Calculated properties

When Co(CO)₃(NO) adsorbed on the α-cristobalite SiO₂ (101) surface (4.9 single silanols nm⁻²) (not dissociated, surface concentration 0.61E14 cm-2) is calculated with r2SCAN+rVV10, the surface deformation energy is 0.03 eV, the adsorbate deformation energy is 0.01 eV, the adsorbate-surface interaction energy relative to the deformed fragments is -0.57 eV and the dispersion component of the adsorption energy from the nonlocal correlation functional is -0.32 eV.